Computed values

Task: estimate the LAK on r2SCAN geometries result for an In atom (bonded to 5 O; to 6 O without the defect; 3.01 Å from the defect) at interstitial H (charge -1; as a hydroxyl; nearest metals In at 2.5 Å, In at 2.6 Å, In at 2.7 Å, In at 2.7 Å and In at 3.0 Å) in amorphous InGaZnO_x (In/Ga/Zn molar ratio 10/1/1) (remark: such values missed their lab check, which had only other elements; a learned potential made the glass; it may ionize in a larger cell; metals trap two of the electrons, and in HSE06 such forms are almost never as stable as charge +1; includes a lasting rearrangement of the glass).
Answer: quadrupole coupling C_Q of ¹¹⁵In -85 MHz

Q: What does DFT-HSE06 give for an O vacancy near the interface of nitrided SiO2 on 4H-SiC(11-20) (2.6 Å deep in the a-SiO2 layer measured from interface 1, bonded to 2 Si) (remark: one site in one model; its rebonding leaves an atom further out short of a bond)?
A: The net spin moment (charge state +2) is 0.00 μB and the shortest distance across the vacancy, Si-Si (charge state +2) is 3.41 Å.

Q: What does PBEsol ΔSCF on r2SCAN+rVV10 geometries give for an O atom (in Cl2MoO2; bonded to Mo, and to Si of the surface) of reacted MoO2Cl2 (turned into Cl3MoO2 (with Cl from the slab, on Si)) on (100)-oriented Si0.5Ge0.5 in the 2×1 dimer reconstruction with one chemisorbed Cl at every dimer atom (surface coverage 0.82 nm⁻²) (remark: not checked against measurements; one random arrangement of the alloy; other products may be lower; less sure, as electrons probably drifted into a level that the hole pulls down)?
A: The core-level O 1s binding-energy shift (relative to O bonded to Mo in gaseous MoO2Cl2) is -1.74 eV.

Task: estimate the HSE06 ΔSCF on r2SCAN geometries result for a random atom in amorphous InGaZnO_x (In/Ga/Zn molar ratio 5/1/3) (defects: none) (remark: not checked against measurements; a learned potential made the glass).
Answer: core-level Ga 2p binding-energy shift (relative to its element's mean in the defect-free film, mean over 12 sites) -0.08 eV, core-level Ga 2p binding-energy shift (relative to its element's mean in the defect-free film, lowest of 12 sites) -0.53 eV, core-level Ga 2p binding-energy shift (relative to its element's mean in the defect-free film, highest of 12 sites) 0.35 eV, scatter (1σ) of the core-level Ga 2p binding-energy shift (over 12 sites) 0.26 eV, core-level In 3d binding-energy shift (relative to its element's mean in the defect-free film, mean over 12 sites) -0.05 eV and core-level In 3d binding-energy shift (relative to its element's mean in the defect-free film, lowest of 12 sites) -0.39 eV